Within r2SCAN meta-GGA, a thin film exposing the (11-20) face of SrAl (about 9 Å thick, with Sn for the outermost Al) is found to have an electron work function of 3.3 eV.

Within DFT (PBEsol), Pt2Ga2Al(0001) surface in P-3m1, no. 164 (10.3 Å film) is found to have an electron work function of 4.4 eV.